Computed values

When BaIn$_4$Ga$_3$ [P4/mmm, no. 123] is calculated with DFT-r2SCAN, the electronic density of states near the Fermi level (within about 0.4 eV) is 0.308 states/eV per atom.